Computed values

We ran GGA-PBEsol on iron(III) selenide [R-3c] and found that its ΔEf is -0.34 eV per atom.